Calculated properties

WMoSi<sub>4</sub> (P4/mmm); optB88-vdW; DOS within ~0.2 eV of E<sub>F</sub> 0.086 states/eV per atom
ZnSiCS (R3m), freestanding sheet, 2L; PBE+D3(BJ); DOS within ~0.2 eV of E<sub>F</sub> 0.237 states/eV per atom